DFT results

PW91 gives Ga7PSb6 [R3m] (remark: doubtful: it includes the strain energy of another functional's geometry) a ΔH_f of -0.16 eV per atom.
DFT (LDA) gives rhombohedral GeSc2Te4 [No. 166] a ΔH_f of -0.31 eV per atom.